First-principles data

Within SCAN, CoNi3Ge2Si2 in P4mm (uniaxially strained by +1.6% along [001]) is found to have a calculated band gap of 0.00 eV.
Na4Mg2SeS3 in Fmm2 (uniaxial strain ∥ [010]: +4.5%, transverse dimensions constant) was studied in PBE0@PBE, where its calculated band gap equals 4.13 eV.